DFT results

formula & case & method & result \\
\hline
substitutional Pd at the Ti site 4.2 Å below the Al-terminated γ-TiAl(110) surface & Miller indices refer to the four-atom cell & rev-vdW-DF2 & Pd z-coordinate relative to the top atoms of the clean slab (positive towards vacuum) -4.07 Å; Pd displacement from the ideal lattice site 0.08 Å; d_min(Pd–Al) 2.76 Å; d_min(Pd–Ti) 2.81 Å; Bader effective charge of Pd -1.70 e; largest atomic displacement in the host lattice 0.10 Å \\
Al3Ti(110) slab with one Pd atom substituted at the Ti site 1.3 Å below its Al-terminated surface & - & rev-vdW-DF2 & Pd z-coordinate relative to the top atoms of the clean slab (positive towards vacuum) -1.43 Å; Pd displacement from the ideal lattice site 0.18 Å; d_min(Pd–Al) 2.55 Å; Bader effective charge of Pd -1.66 e; largest atomic displacement in the host lattice 0.13 Å \\